{"formula": "Al2Ru4NbTi (11-20)", "sg": "R-3m", "case": "10.7-Å-thick slab", "xc": "PBEsol", "work function Φ [eV]": 4.6}
{"formula": "niobium diselenide", "case": "neutral missing Se atom (v(Se)) in a sheet, 36 atoms per supercell", "xc": "PBEsol", "work function Φ [eV]": 5.4}
{"formula": "cobalt", "case": "(0001) slab, with a thickness of about 10 Å", "xc": "PBE", "work function Φ [eV]": 5.0}
{"formula": "SnPbTe2", "case": "(110) slab, thickness ≈ 10 Å, indexed as {100} in the underlying cubic cell, Pt substituted for the outermost Sn", "xc": "LDA", "work function Φ [eV]": 4.9}
{"formula": "CoFe", "case": "(001) film, about 8 Å thick ({110} on the underlying cubic axes), with Mn for the outermost Fe", "xc": "r²SCAN", "work function Φ [eV]": 4.6}
{"formula": "Pd3PtTe4", "case": "(10-10) film, about 7 Å thick", "xc": "LDA", "work function Φ [eV]": 4.9}
{"formula": "PdTa2S3Se3", "case": "P substituting for Se (site 1 of 3) in a sheet, 1 in 9", "xc": "LDA", "work function Φ [eV]": 5.7}
{"formula": "molybdenum phosphide (11-20)", "sg": "P-6m2", "case": "8.0-Å-thick slab", "xc": "PBE", "work function Φ [eV]": 4.5}
{"formula": "AuMg", "case": "(110) slab, approx. thickness 9 Å, Cd instead of the outermost Mg", "xc": "PBE", "work function Φ [eV]": 4.5}
{"formula": "C49 titanium disilicide (001)", "case": "8.9-Å-thick slab", "xc": "PBEsol", "work function Φ [eV]": 4.6, "experimental value": "TiSi2 (Fddd): work function = 3.95 eV"}
{"formula": "MoPH (11-20)", "sg": "P-6m2", "case": "4.5-Å-thick slab", "xc": "PBE", "work function Φ [eV]": 4.4}
{"formula": "hcp silver (10-10)", "case": "12.4-Å-thick slab", "xc": "r²SCAN", "work function Φ [eV]": 4.4, "experimental value": "Ag (phase not stated): work function = 4.64 eV (one particular crystal face)"}